Relaxed structures from a DFT study of interstitial Na near the interface of SiO2 on Si(001) (model 2)

They can include metastable forms and reference structures, such as a clean host or a free molecule. Learned potentials proposed many of the starting structures, and made any amorphous part.

A periodic cell (H6NaO84Si167, charge +1), relaxed in r2SCAN:
258
Lattice="12.1738 0 0 0 12.1738 0 0.0833 -0.0539 29.9199" pbc="T T T"
H 12.133 8.178 0.057
Si 9.079 6.95 0.21
Si 7.036 10.749 0.54
Si 4.112 5.247 0.67
O 7.862 7.937 0.657
Si 0.941 0.408 0.817
O 8.608 5.579 0.932
H 3.534 1.23 1.117
Si 10.068 3.01 1.09
O 3.865 6.798 1.059
Si 11.173 7.756 1.092
O 2.05 11.422 1.143
Si 4.919 1.76 1.222
Si 0.031 4.097 1.218
Si 10.915 11.645 1.258
Si 7.323 8.841 1.936
O 2.989 9.099 1.888
Si 6.153 0.052 2.214
Si 8.739 4.59 2.231
Si 1.139 2.334 2.298
Si 4.741 3.758 2.373
Si 3.544 7.649 2.416
Si 9.926 1.151 2.482
Si 12.06 6.067 2.464
Si 10.999 9.655 2.465
Si 2.518 10.564 2.455
Si 6.743 4.271 3.535
Si 5.593 7.998 3.505
Si 7.935 0.66 3.637
Si 9.037 9.186 3.619
Si 4.358 11.495 3.616
Si 2.961 3.003 3.682
Si 1.8 6.674 3.707
Si 10.279 5.456 3.821
Si 0.64 10.222 3.829
Si 11.652 1.811 3.875
Si 6.133 6.124 4.897
Si 3.681 1.161 4.977
Si 7.312 2.475 4.992
Si 9.642 7.348 5.044
Si 4.942 9.71 5.016
Si 8.496 10.99 5.018
Si 2.395 4.835 5.053
Si 0.052 12.105 5.13
Si 10.976 3.653 5.159
Si 1.225 8.428 5.17
Si 4.294 5.476 6.31
Si 1.898 0.559 6.42
Si 5.49 1.826 6.352
Si 9.116 3.031 6.426
Si 7.86 6.701 6.405
Si 11.504 7.884 6.434
Si 3.107 9.09 6.405
Si 6.707 10.356 6.405
Si 10.339 11.536 6.405
Si 0.621 4.267 6.488
Si 6.098 0.008 7.74
Si 4.885 3.656 7.718
Si 3.682 7.267 7.748
Si 9.742 1.19 7.763
Si 1.254 2.394 7.774
Si 8.504 4.87 7.765
Si 12.146 6.086 7.82
Si 7.282 8.527 7.769
Si 10.941 9.725 7.784
Si 2.486 10.915 7.776
Si 7.923 0.58 9.112
Si 11.588 1.771 9.121
Si 3.071 3.034 9.119
Si 6.692 4.245 9.126
Si 1.836 6.71 9.126
Si 5.467 7.913 9.134
Si 9.111 9.116 9.126
Si 0.625 10.326 9.118
Si 4.294 11.568 9.124
Si 10.323 5.456 9.156
Si 3.668 1.199 10.497
Si 7.29 2.385 10.467
Si 10.948 3.593 10.465
Si 2.444 4.869 10.461
Si 6.103 6.094 10.477
Si 9.73 7.313 10.49
Si 1.23 8.53 10.514
Si 4.871 9.753 10.494
Si 8.529 10.943 10.492
Si 12.198 12.126 10.515
Si 9.121 2.951 11.812
Si 0.604 4.241 11.793
Si 4.278 5.478 11.819
Si 6.697 10.367 11.842
Si 1.859 0.562 11.881
Si 5.487 1.787 11.869
Si 7.916 6.724 11.852
Si 11.545 7.933 11.858
Si 3.049 9.183 11.876
Si 10.365 11.495 11.876
Si 8.506 4.816 13.089
Si 12.127 6.064 13.131
Si 3.697 7.328 13.147
Si 9.718 1.129 13.213
Si 1.248 2.435 13.151
Si 4.9 3.651 13.178
Si 7.355 8.598 13.215
Si 10.979 9.712 13.332
Si 6.035 12.122 13.267
Si 2.431 10.944 13.359
Si 1.806 6.733 14.377
Si 11.596 1.788 14.465
Si 3.083 3.032 14.511
Si 6.745 4.255 14.521
Si 10.274 5.412 14.466
Si 5.53 7.963 14.518
Si 7.877 0.507 14.595
Si 9.126 9.158 14.714
Si 0.595 10.347 14.774
Si 4.269 11.507 14.759
Si 2.531 4.975 15.694
Si 7.4 2.429 15.848
Si 10.976 3.595 15.799
Si 6.345 6.188 15.803
Si 9.411 7.1 15.862
Si 12.15 0.142 16.037
Si 3.67 1.285 15.983
Si 1.165 8.347 15.965
Si 4.854 9.57 16.119
Si 8.492 10.984 16.168
O 7.885 6.575 16.517
Si 0.613 4.481 16.976
Si 4.211 6.038 17.022
Si 11.501 7.288 17.118
Si 5.573 1.996 17.21
Si 9.345 2.584 17.189
Si 10.102 0.262 17.281
Si 3.206 8.229 17.29
Si 1.796 0.903 17.362
Si 6.732 9.99 17.549
O 12.106 5.849 17.627
O 5.366 3.374 18.071
O 6.03 0.887 18.303
H 2.159 11.947 18.254
Si 1.473 2.99 18.528
O 11.325 8.104 18.51
O 9.061 3.414 18.656
Si 4.274 4.408 18.688
Na 8.107 5.617 18.698
O 2.999 8.537 18.896
O 2.92 3.583 19.036
Si 6.009 11.629 19.037
O 9.85 10.151 19.227
O 8.826 7.817 19.4
Si 7.277 8.457 19.367
Si 10.47 11.639 19.441
O 6.333 7.096 19.508
Si 10.246 8.637 19.557
O 4.517 11.382 19.623
O 0.501 2.924 19.826
O 12.042 11.64 19.88
O 4.911 4.949 20.08
Si 8.9 3.158 20.271
O 7.055 11.676 20.282
O 7.888 1.95 20.544
Si 2.936 8.344 20.503
H 7.086 9.203 20.627
O 9.639 0.056 20.705
Si 5.388 6.374 20.664
O 2.314 0.031 20.803
O 10.323 2.882 20.946
O 8.214 4.503 20.915
O 1.447 7.9 20.946
O 4.099 7.294 20.977
O 10.966 8.615 20.986
Si 3.646 11.285 20.981
Si 8.104 0.431 21.075
Si 11.91 2.73 21.226
O 3.24 9.746 21.222
Si 0.744 12.073 21.191
Si 12.204 7.878 21.738
O 0.141 1.275 21.784
O 11.733 6.335 21.802
O 6.33 6.003 21.935
O 4.555 11.743 22.223
O 0.121 3.818 22.331
Si 7.35 4.787 22.31
O 0.67 10.936 22.305
H 7.904 0.314 22.518
O 6.612 3.411 22.745
Si 12.035 5.269 22.971
O 0.115 8.599 23.192
O 8.306 5.224 23.535
Si 12.231 10.178 23.58
O 1.187 5.78 23.71
Si 4.601 0.016 23.774
O 4.977 1.582 23.753
O 10.721 10.73 23.788
O 10.847 5.305 24.045
Si 6.133 2.637 24.101
O 3.144 11.914 24.418
Si 9.449 4.786 24.617
O 5.719 11.397 24.611
O 9.56 3.172 24.712
O 7.353 1.84 24.818
O 8.214 10.65 24.762
O 0.977 10.47 24.882
O 3.269 5.221 25.003
O 5.643 6.352 24.96
O 6.338 8.881 24.951
Si 9.737 11.09 25.026
O 5.527 3.751 25.084
O 9.69 0.535 25.22
Si 1.685 5.402 25.191
Si 6.736 10.396 25.347
Si 8.856 1.909 25.439
Si 4.77 5.101 25.506
Si 2.399 10.972 25.497
O 1.003 3.976 25.599
Si 6.066 7.606 25.889
O 3.334 9.708 25.877
O 9.192 5.456 26.065
O 1.306 6.622 26.19
O 10.312 10.171 26.222
O 2.94 2.468 26.546
O 7.396 7.258 26.737
O 0.473 1.555 26.809
Si 1.4 2.909 26.763
O 4.867 7.905 26.928
O 2.163 11.751 26.888
O 8.789 2.231 27.016
O 6.679 10.546 26.975
O 4.744 5.162 27.12
H 3.639 2.625 27.191
Si 8.286 6.026 27.283
Si 3.744 8.998 27.286
O 12.029 8.499 27.487
Si 1.105 7.431 27.585
Si 11.137 9.87 27.57
Si 0.912 0.23 27.671
O 7.314 4.814 27.766
O 12.012 11.21 27.841
O 2.436 8.301 27.927
O 5.439 2.918 28.082
O 1.156 3.691 28.14
Si 5.78 4.509 28.161
O 5.511 0.297 28.264
O 4.429 10.055 28.317
Si 5.843 10.87 28.358
O 9.291 0.149 28.489
Si 8.888 1.718 28.533
O 9.172 6.584 28.522
O 0.931 6.276 28.725
O 10.014 9.783 28.76
Si 5.873 1.675 29.044
O 1.278 0.743 29.166
O 7.468 1.822 29.291
Si 1.321 4.786 29.295
O 9.889 2.645 29.398
O 5.501 5.127 29.618
Si 9.401 11.092 29.581
O 2.891 4.718 29.749

A periodic cell (H6NaO84Si167, charge +1), relaxed in r2SCAN:
258
Lattice="12.1738 0 0 0 12.1738 0 0.0833 -0.0539 29.9199" pbc="T T T"
H 12.113 8.186 0.055
Si 9.061 6.952 0.21
Si 7.03 10.752 0.548
Si 4.099 5.248 0.661
O 7.845 7.941 0.655
Si 0.93 0.417 0.816
O 8.59 5.581 0.931
H 3.522 1.23 1.11
Si 10.056 3.014 1.092
O 3.85 6.798 1.051
Si 11.156 7.759 1.091
O 2.038 11.426 1.134
Si 4.907 1.76 1.214
Si 0.019 4.099 1.217
Si 10.906 11.65 1.258
Si 7.311 8.842 1.939
O 2.977 9.101 1.879
Si 6.141 0.058 2.214
Si 8.725 4.592 2.231
Si 1.127 2.338 2.299
Si 4.73 3.759 2.364
Si 3.531 7.651 2.407
Si 2.505 10.566 2.446
Si 9.913 1.154 2.482
Si 12.047 6.07 2.461
Si 10.985 9.659 2.463
Si 6.73 4.271 3.533
Si 5.578 7.999 3.501
Si 7.923 0.663 3.637
Si 9.025 9.188 3.619
Si 4.344 11.497 3.611
Si 2.952 3.007 3.678
Si 1.788 6.677 3.701
Si 10.266 5.458 3.819
Si 0.629 10.225 3.823
Si 11.639 1.814 3.875
Si 6.119 6.124 4.893
Si 3.669 1.163 4.973
Si 7.298 2.478 4.991
Si 2.383 4.839 5.049
Si 9.63 7.349 5.043
Si 4.929 9.712 5.011
Si 8.482 10.992 5.016
Si 0.04 12.106 5.127
Si 10.961 3.656 5.159
Si 1.212 8.43 5.164
Si 5.477 1.827 6.35
Si 4.281 5.477 6.308
Si 1.885 0.562 6.416
Si 9.1 3.034 6.427
Si 7.845 6.701 6.401
Si 11.492 7.886 6.43
Si 3.093 9.092 6.399
Si 6.694 10.356 6.402
Si 10.326 11.538 6.401
Si 0.608 4.269 6.485
Si 6.085 0.007 7.737
Si 4.87 3.656 7.716
Si 3.669 7.27 7.744
Si 9.729 1.191 7.76
Si 1.24 2.397 7.771
Si 8.485 4.873 7.767
Si 12.132 6.087 7.816
Si 7.266 8.526 7.765
Si 10.926 9.725 7.779
Si 2.473 10.917 7.771
Si 7.912 0.578 9.108
Si 11.574 1.776 9.118
Si 3.056 3.032 9.117
Si 6.671 4.248 9.129
Si 1.823 6.712 9.119
Si 5.452 7.915 9.133
Si 9.095 9.113 9.121
Si 0.61 10.329 9.11
Si 4.282 11.566 9.119
Si 10.307 5.458 9.153
Si 3.656 1.194 10.492
Si 7.279 2.384 10.461
Si 10.933 3.598 10.465
Si 2.432 4.872 10.456
Si 6.077 6.098 10.483
Si 9.711 7.311 10.489
Si 1.214 8.532 10.503
Si 4.858 9.754 10.494
Si 8.512 10.936 10.488
Si 12.182 12.127 10.507
Si 9.105 2.954 11.812
Si 0.593 4.249 11.787
Si 4.25 5.482 11.831
Si 11.533 7.935 11.848
Si 6.683 10.366 11.848
Si 1.846 0.552 11.874
Si 5.477 1.784 11.861
Si 7.894 6.725 11.852
Si 3.03 9.183 11.868
Si 10.35 11.489 11.863
Si 1.244 2.434 13.127
Si 8.479 4.816 13.091
Si 12.114 6.071 13.128
Si 9.694 1.118 13.198
Si 4.899 3.647 13.17
Si 3.655 7.339 13.159
Si 7.333 8.593 13.221
Si 10.969 9.71 13.322
Si 6.02 12.126 13.27
Si 2.41 10.931 13.358
Si 11.592 1.766 14.419
Si 10.259 5.421 14.448
Si 1.762 6.755 14.414
Si 3.081 3.021 14.488
Si 6.726 4.257 14.538
Si 5.499 7.951 14.513
Si 7.859 0.517 14.604
Si 9.123 9.16 14.7
Si 0.577 10.325 14.785
Si 4.245 11.501 14.752
Si 10.956 3.572 15.727
Si 2.567 4.979 15.658
Si 6.335 6.195 15.82
Si 7.392 2.44 15.873
Si 9.374 7.101 15.853
Si 12.141 0.136 16.006
Si 3.653 1.28 15.976
Si 1.114 8.347 16.061
Si 4.831 9.565 16.106
Si 8.479 10.975 16.152
O 7.855 6.641 16.445
Si 0.64 4.403 16.846
Si 4.21 6.027 17.04
Si 10.092 0.284 17.225
Si 5.554 1.976 17.215
Si 9.364 2.602 17.182
Si 11.417 7.206 17.171
Si 3.205 8.219 17.312
Si 1.783 0.867 17.364
Si 6.718 9.956 17.518
O 12.109 5.746 17.561
O 5.302 3.33 18.084
H 2.175 11.902 18.233
O 5.999 0.86 18.305
Si 1.445 2.973 18.485
O 9.238 3.389 18.673
Si 4.244 4.387 18.698
O 11.077 7.573 18.749
O 3.024 8.53 18.925
O 10.297 10.063 18.911
O 2.862 3.587 19.029
Si 6.019 11.586 19.005
Si 10.604 11.61 19.315
Si 7.113 8.459 19.406
O 6.253 7.06 19.475
Si 10.222 8.633 19.618
O 4.55 11.312 19.638
Na 11.308 5.374 19.681
O 8.696 8.123 19.706
O 0.402 3.118 19.765
O 12.153 11.759 19.82
O 4.837 4.904 20.112
O 7.093 11.614 20.228
Si 8.922 3.13 20.252
O 7.983 1.854 20.456
Si 2.964 8.322 20.529
Si 5.376 6.325 20.649
H 6.613 9.222 20.571
O 9.685 12.014 20.597
O 2.4 0.022 20.84
O 1.448 7.897 20.944
Si 8.187 0.334 20.991
O 10.339 2.857 20.994
O 8.268 4.434 20.963
O 4.084 7.246 21.014
O 11.003 8.729 21.022
Si 3.708 11.241 21.009
Si 11.933 2.76 21.213
Si 0.821 12.107 21.168
O 3.249 9.719 21.267
O 0.282 1.347 21.745
O 11.716 6.392 21.787
Si 12.223 7.953 21.756
O 6.333 5.957 21.91
O 4.628 11.687 22.248
O 0.127 3.903 22.275
Si 7.352 4.749 22.295
O 0.637 10.977 22.277
H 8.027 0.245 22.442
O 6.61 3.37 22.717
Si 12.016 5.319 22.982
O 0.152 8.641 23.215
O 8.26 5.201 23.558
Si 12.23 10.231 23.576
O 1.154 5.839 23.723
Si 4.625 0.003 23.788
O 4.976 1.571 23.751
O 10.713 10.752 23.782
O 10.803 5.331 24.014
Si 6.13 2.631 24.086
O 3.155 11.912 24.406
Si 9.421 4.787 24.62
O 9.574 3.177 24.722
O 5.724 11.414 24.673
O 7.354 1.851 24.817
O 8.216 10.649 24.773
O 5.623 6.363 24.947
O 0.969 10.536 24.876
O 5.516 3.76 25.05
O 3.253 5.227 24.976
O 6.331 8.888 24.956
Si 9.736 11.1 25.03
O 9.688 0.543 25.226
Si 1.677 5.425 25.192
Si 8.854 1.917 25.442
Si 6.745 10.393 25.373
Si 4.758 5.103 25.482
Si 2.4 10.998 25.501
O 0.981 3.997 25.577
Si 6.049 7.609 25.885
O 3.305 9.717 25.888
O 9.187 5.462 26.068
O 1.313 6.633 26.206
O 10.323 10.178 26.216
O 2.925 2.512 26.52
Si 1.382 2.932 26.748
O 7.377 7.253 26.733
O 0.462 1.573 26.802
O 4.847 7.909 26.922
O 2.17 11.789 26.887
O 8.781 2.24 27.018
O 6.702 10.525 27.002
O 4.729 5.155 27.097
H 3.619 2.622 27.18
Si 8.269 6.026 27.282
Si 3.734 9.006 27.292
O 12.03 8.511 27.49
Si 1.103 7.442 27.601
Si 11.139 9.883 27.571
Si 0.908 0.252 27.668
O 7.298 4.809 27.754
O 12.018 11.222 27.835
O 2.432 8.311 27.947
O 5.424 2.913 28.071
O 1.132 3.717 28.12
Si 5.762 4.506 28.145
O 5.52 0.294 28.257
O 4.43 10.061 28.316
Si 5.848 10.868 28.369
O 9.278 0.156 28.488
Si 8.878 1.727 28.535
O 9.152 6.585 28.522
O 0.92 6.289 28.738
O 10.012 9.796 28.755
Si 5.865 1.676 29.038
O 1.266 0.763 29.165
O 7.458 1.836 29.291
Si 1.305 4.791 29.295
O 9.883 2.65 29.398
O 5.48 5.129 29.599
Si 9.393 11.1 29.581
O 2.877 4.713 29.743

A periodic cell (H6NaO84Si167, charge +1), relaxed in HSE06:
258
Lattice="12.1738 0 0 0 12.1738 0 0.0833 -0.0539 29.9199" pbc="T T T"
H 12.102 8.158 0.071
Si 9.05 6.94 0.232
Si 7.033 10.743 0.554
Si 4.105 5.25 0.687
O 7.839 7.924 0.689
Si 0.932 0.403 0.838
O 8.596 5.57 0.958
Si 10.053 3.006 1.111
O 3.889 6.798 1.091
Si 11.147 7.746 1.112
H 3.527 1.223 1.167
Si 4.915 1.751 1.246
Si 0.012 4.096 1.237
O 2.044 11.427 1.172
Si 10.912 11.637 1.285
O 2.985 9.097 1.909
Si 7.312 8.841 1.959
Si 6.154 0.046 2.229
Si 1.129 2.335 2.307
Si 8.733 4.586 2.257
Si 4.741 3.755 2.383
Si 3.543 7.651 2.436
Si 9.922 1.146 2.5
Si 12.045 6.065 2.483
Si 10.992 9.647 2.485
Si 2.514 10.56 2.473
Si 5.588 8.004 3.526
Si 6.737 4.268 3.552
Si 9.029 9.186 3.635
Si 4.357 11.492 3.627
Si 7.932 0.657 3.651
Si 2.956 3.001 3.685
Si 1.792 6.673 3.715
Si 10.271 5.455 3.841
Si 0.635 10.216 3.842
Si 11.648 1.812 3.885
Si 6.129 6.124 4.906
Si 3.678 1.161 4.979
Si 7.307 2.473 5.002
Si 4.939 9.714 5.031
Si 8.492 10.991 5.029
Si 2.39 4.833 5.056
Si 9.636 7.349 5.055
Si 0.047 12.103 5.135
Si 10.972 3.652 5.169
Si 1.221 8.424 5.179
Si 4.289 5.476 6.311
Si 1.894 0.559 6.419
Si 5.484 1.826 6.355
Si 9.111 3.029 6.431
Si 7.854 6.7 6.412
Si 11.498 7.883 6.439
Si 3.102 9.09 6.41
Si 6.704 10.358 6.413
Si 10.336 11.535 6.409
Si 0.618 4.267 6.492
Si 6.093 0.009 7.742
Si 4.88 3.656 7.716
Si 3.678 7.266 7.747
Si 9.739 1.188 7.763
Si 1.251 2.393 7.771
Si 8.5 4.869 7.766
Si 12.142 6.086 7.82
Si 7.277 8.527 7.771
Si 10.938 9.724 7.785
Si 2.481 10.916 7.775
Si 7.92 0.58 9.107
Si 11.586 1.77 9.115
Si 3.067 3.034 9.114
Si 6.687 4.245 9.121
Si 1.832 6.712 9.122
Si 5.462 7.913 9.131
Si 9.107 9.116 9.123
Si 0.622 10.327 9.115
Si 4.288 11.569 9.119
Si 10.318 5.456 9.152
Si 3.664 1.2 10.489
Si 7.286 2.384 10.457
Si 10.945 3.592 10.455
Si 2.441 4.87 10.452
Si 6.1 6.095 10.468
Si 9.726 7.313 10.483
Si 1.227 8.531 10.507
Si 4.866 9.754 10.484
Si 8.526 10.944 10.484
Si 12.194 12.127 10.507
Si 9.118 2.948 11.797
Si 0.6 4.242 11.778
Si 4.276 5.479 11.806
Si 7.911 6.725 11.841
Si 11.541 7.935 11.847
Si 6.691 10.37 11.827
Si 1.856 0.562 11.869
Si 5.484 1.786 11.858
Si 3.046 9.186 11.865
Si 10.362 11.495 11.863
Si 1.244 2.437 13.131
Si 8.502 4.812 13.068
Si 12.123 6.064 13.113
Si 3.696 7.331 13.13
Si 9.713 1.128 13.196
Si 4.898 3.652 13.159
Si 7.35 8.603 13.194
Si 10.977 9.715 13.318
Si 2.428 10.945 13.343
Si 6.029 12.122 13.253
Si 11.592 1.788 14.441
Si 10.27 5.406 14.441
Si 1.802 6.736 14.353
Si 3.079 3.033 14.484
Si 6.746 4.251 14.499
Si 5.528 7.969 14.497
Si 7.874 0.504 14.575
Si 9.118 9.164 14.689
Si 4.264 11.507 14.743
Si 0.594 10.35 14.757
Si 2.53 4.979 15.662
Si 7.396 2.423 15.827
Si 10.972 3.592 15.775
Si 6.351 6.191 15.769
Si 9.405 7.1 15.823
Si 1.164 8.347 15.941
Si 12.15 0.149 16.012
Si 3.661 1.29 15.956
Si 4.852 9.571 16.101
Si 8.487 10.985 16.146
O 7.887 6.576 16.483
Si 0.61 4.487 16.94
Si 4.215 6.044 16.977
Si 11.494 7.288 17.078
Si 10.103 0.263 17.248
Si 5.562 2 17.183
Si 9.341 2.581 17.164
Si 1.789 0.925 17.339
Si 3.203 8.223 17.262
Si 6.726 10.005 17.531
O 12.092 5.849 17.577
O 5.364 3.388 18.022
H 2.155 11.979 18.239
O 5.994 0.895 18.286
Si 1.477 3.016 18.503
O 11.309 8.087 18.475
O 9.049 3.406 18.632
Si 4.282 4.423 18.646
Na 8.118 5.631 18.682
O 2.988 8.499 18.872
O 2.928 3.605 18.99
Si 5.999 11.641 19.022
O 9.887 10.155 19.187
O 8.822 7.843 19.385
Si 7.276 8.478 19.354
Si 10.483 11.647 19.409
O 6.336 7.119 19.501
Si 10.254 8.639 19.53
O 4.521 11.379 19.627
O 0.529 2.974 19.816
O 12.05 11.675 19.855
O 4.92 4.965 20.034
Si 8.907 3.157 20.248
O 7.057 11.689 20.252
O 7.903 1.95 20.542
Si 2.931 8.325 20.479
Si 5.393 6.378 20.643
H 7.087 9.231 20.609
O 9.64 0.05 20.666
O 2.317 0.022 20.798
O 10.341 2.884 20.895
O 8.225 4.494 20.907
O 1.449 7.877 20.936
O 4.101 7.29 20.962
O 10.978 8.609 20.953
Si 3.642 11.27 20.975
Si 8.114 0.427 21.051
Si 11.922 2.759 21.2
O 3.224 9.733 21.185
Si 0.745 12.095 21.173
Si 12.206 7.883 21.725
O 0.165 1.307 21.753
O 11.721 6.349 21.821
O 6.333 5.99 21.909
O 4.538 11.7 22.233
O 0.095 3.836 22.325
Si 7.352 4.778 22.295
O 0.632 10.97 22.291
H 7.922 0.291 22.493
O 6.609 3.408 22.73
Si 12.014 5.277 22.983
O 0.117 8.625 23.165
O 8.297 5.209 23.529
Si 12.223 10.198 23.568
O 4.994 1.56 23.722
O 1.163 5.774 23.732
Si 4.607 0 23.773
O 10.713 10.729 23.805
Si 6.122 2.637 24.082
O 10.825 5.308 24.053
O 3.159 11.922 24.44
Si 9.43 4.791 24.628
O 5.726 11.384 24.608
O 9.55 3.181 24.746
O 7.343 1.866 24.822
O 8.211 10.632 24.786
O 0.984 10.486 24.857
O 5.481 3.747 25.044
O 3.242 5.235 25.023
O 5.623 6.347 24.961
O 6.331 8.871 24.969
Si 9.729 11.091 25.039
O 9.664 0.536 25.215
Si 1.66 5.406 25.212
Si 6.73 10.385 25.361
Si 8.841 1.913 25.452
Si 4.749 5.096 25.499
Si 2.39 10.984 25.502
O 0.985 3.983 25.632
Si 6.041 7.596 25.898
O 3.311 9.719 25.9
O 9.159 5.471 26.067
O 1.276 6.626 26.206
O 10.312 10.188 26.239
O 2.915 2.464 26.56
O 0.451 1.567 26.849
Si 1.383 2.914 26.791
O 7.357 7.243 26.762
O 4.832 7.895 26.92
O 2.134 11.764 26.885
O 8.775 2.209 27.032
O 6.66 10.547 26.985
O 4.744 5.139 27.11
H 3.619 2.612 27.197
Si 8.258 6.02 27.299
Si 3.724 8.994 27.296
O 12.016 8.507 27.507
Si 1.085 7.434 27.599
Si 11.127 9.878 27.589
Si 0.897 0.234 27.691
O 7.299 4.798 27.776
O 2.418 8.298 27.936
O 12.004 11.212 27.865
O 5.418 2.903 28.101
O 1.162 3.698 28.168
Si 5.764 4.492 28.164
O 5.485 0.28 28.292
O 4.427 10.031 28.332
Si 5.831 10.859 28.373
O 9.289 0.153 28.528
O 9.136 6.576 28.544
Si 8.87 1.714 28.554
O 0.911 6.281 28.739
O 10.007 9.791 28.776
Si 5.851 1.66 29.061
O 1.27 0.73 29.188
O 7.444 1.803 29.298
Si 1.302 4.796 29.319
O 9.854 2.651 29.423
O 5.472 5.116 29.613
Si 9.397 11.091 29.607
O 2.861 4.742 29.799
